the Ge–Si oxidation reaction between HO2⁻ and the GeH(GeH3)2–SiH3 molecular cluster model of SiGe in aqueous solution (3 additional explicit water molecules, 1 M etchant, stepwise oxidation) was studied in LC-ωPBE-D3(BJ)/SMD//B3LYP-D4 (remark: this method missed its lab check; ωB97M-V's barriers for Ge and SiGe are far above those from measured etch rates), where its largest free energy barrier at 25 °C measured from the reactants or any preceding minimum equals 90.9 kJ mol⁻¹ and its lg(k/s⁻¹) per bond from Eyring theory at 25 °C and c(etchant) = 1 mol/L equals -3.1.

the aqueous cleavage of the Si-Ge bond of SiH2(GeH3)-GeH3 (a cluster model of SiGe) by H2F3⁻ (3 further explicit waters, etchant at 1 mol/L, associative path) was studied in PBE0-D3(BJ)/SMD//B3LYP-D4 (remark: this method missed its lab check; ωB97M-V's barriers for Ge and SiGe are far above those from measured etch rates), where its largest free energy barrier at 25 °C measured from the reactants or any preceding minimum equals 97.9 kJ mol⁻¹ and its lg(k/s⁻¹) per bond from Eyring theory at 25 °C and c(etchant) = 1 mol/L equals -4.4.

Within PBE0-D3(BJ)/SMD//B3LYP-D4, Ge-Ge bond oxidation by aqueous peracetic acid (Ge cluster model GeF3-GeH3) (3 additional explicit water molecules, 1 M etchant, stepwise oxidation) (remark: this method missed its lab check; B3LYP-D4 and ωB97M-V disagree, so the saddle may be misplaced; ωB97M-V's barriers for Ge and SiGe are far above those from measured etch rates) is found to have a largest free energy barrier at 25 °C measured from the reactants or any preceding minimum of 77.6 kJ mol⁻¹ and a lg(k/s⁻¹) per bond from Eyring theory at 25 °C and c(etchant) = 1 mol/L of -0.8.

water attack facilitated by H3PO4(aq) on the SiN_x model cluster SiF3-N(SiH3)2 with rupture of the Si–N bond (3 extra explicit H2O, [etchant] = 1 M, associative alternative to the lowest pathway found) was studied in ωB97M-V/C-PCM//B3LYP-D4 (remark: this method missed its lab check; ωB97M-V's Si-N barriers are far below those from measured etch rates), where its largest free energy barrier at 25 °C measured from the reactants or any preceding minimum equals 67.5 kJ mol⁻¹.

Within r2SCAN-D4/SMD//B3LYP-D4, aqueous Si-N scission of Si(OH)3-N(SiH3)2 (SiN cluster model) by 2 HF (microsolvated by 3 additional H2O, c(preassociated etchant) = 1 mol/L, associative path) (remark: this method missed its lab check; ωB97M-V's Si-N barriers are far below those from measured etch rates) is found to have a largest free energy barrier at 25 °C measured from the reactants or any preceding minimum of 61.3 kJ mol⁻¹ and a log10 of the Eyring rate constant per bond (s⁻¹) at 25 °C and 1 M preassociated etchant of 2.1.

the aqueous cleavage of the Si-Cl bond of SiH(SiH3)2-Cl (a cluster model of silicon after a halogen's etch) by OH⁻ (3 further explicit waters, etchant at 1 mol/L, direct path with no adduct) was studied in ωB97M-V/SMD//B3LYP-D4 (remark: this method missed its lab check; rough, as its top isn't a saddle), where its largest free energy barrier at 25 °C measured from the reactants or any preceding minimum equals 36.2 kJ mol⁻¹ and its lg(k/s⁻¹) per bond from Eyring theory at 25 °C and c(etchant) = 1 mol/L equals 6.5.

Within ωB97M-V/C-PCM//B3LYP-D4, the aqueous oxidation of the Ge-Ge bond of Ge(GeH3)2(OH)-GeH3 (a cluster model of germanium) by HO2⁻ (3 further explicit waters, etchant at 1 mol/L, one-step oxidation) (remark: this method missed its lab check; ωB97M-V's barriers for Ge and SiGe are far above those from measured etch rates) is found to have a largest free energy barrier at 25 °C measured from the reactants or any preceding minimum of 66.0 kJ mol⁻¹ and a lg(k/s⁻¹) per bond from Eyring theory at 25 °C and c(etchant) = 1 mol/L of 1.2.

Within LC-ωPBE-D3(BJ)/SMD//B3LYP-D4, water attack facilitated by H3PO4(aq) on the SiN_x model cluster SiF3-NHSiH3 with rupture of the Si–N bond (extra explicit waters: 3, etchant: 1 M, mechanism: associative) (remark: this method missed its lab check; ωB97M-V's Si-N barriers are far below those from measured etch rates) is found to have a largest free energy barrier at 25 °C measured from the reactants or any preceding minimum of 43.9 kJ mol⁻¹ and a lg(k/s⁻¹) per bond from Eyring theory at 25 °C and c(etchant) = 1 mol/L of 5.1.

Within PBE0-D3(BJ)/SMD//B3LYP-D4, the aqueous oxidation of the Ge-Ge bond of Ge(GeH3)(SiH3)(OH)-GeH3 (a cluster model of SiGe) by peracetic acid (one-step oxidation pathway at c_etchant = 1 M, model with 3 additional explicit H₂O) (remark: this method missed its lab check; B3LYP-D4 and ωB97M-V disagree, so the saddle may be misplaced; ωB97M-V's barriers for Ge and SiGe are far above those from measured etch rates) is found to have a largest free energy barrier at 25 °C measured from the reactants or any preceding minimum of 114.2 kJ mol⁻¹ and a lg(k/s⁻¹) per bond from Eyring theory at 25 °C and c(etchant) = 1 mol/L of -7.2.

Within LC-ωPBE-D3(BJ)/SMD//B3LYP-D4, the aqueous cleavage of the Si-H bond of Si(AsH2)(SiH3)(OH)-H (a cluster model of silicon with arsenic) by water (3 further explicit waters, in pure water, an alternative to the lowest path found, associative path) (remark: this method missed its lab check) is found to have a largest free energy barrier at 25 °C measured from the reactants or any preceding minimum of 107.0 kJ mol⁻¹.

aqueous Al-N scission with NH3 as the etching species (Al(OH)2(H2O)-NHAl(OH)2(H2O) cluster for AlN) (3 added explicit waters, c(etchant) = 1 mol/L, via initial addition of the new group to the metal) was studied in ωB97M-V/C-PCM//B3LYP-D4 (remark: this method missed its lab check; the metal has fewer neighbors than in many solids, so may react far more easily than its film; the metal may hold too few waters; ωB97M-V's barriers on metals are below measured ones; forms with a further bridge, which can be much lower, were left out), where its largest free energy barrier at 25 °C measured from the reactants or any preceding minimum equals 65.0 kJ mol⁻¹ and its lg(k/s⁻¹) per bond from Eyring theory at 25 °C and c(etchant) = 1 mol/L equals 1.4.

Within LC-ωPBE-D3(BJ)/SMD//B3LYP-D4, the Ge-Ge bond-breaking step in germanium etching by aqueous F⁻ (cluster model GeH(GeH3)2-GeH3) (extra explicit H2O: 3, etchant: 1 mol/L, pathway: direct, no adduct) (remark: this method missed its lab check; ωB97M-V's barriers for Ge and SiGe are far above those from measured etch rates) is found to have a largest free energy barrier at 25 °C measured from the reactants or any preceding minimum of 174.2 kJ mol⁻¹ and a lg(k/s⁻¹) per bond from Eyring theory at 25 °C and c(etchant) = 1 mol/L of -17.7.